[r2SCAN+D3(BJ)] tetragonal FeO4 (I-42m), pressurized to 6 GPa: average volume per atom = 10.9 Å^3/atom
[r²SCAN] Cu4ZrS4 (I-42m), +1.6% biaxial strain in the (110) plane: lattice strain perpendicular to the (110) planes = -1.189 %